Computed values

r-BN in R3m, no. 160, 2D sheet, 2-layer by LDA -> hole mass (harmonic mean over directions) 1.294 m_e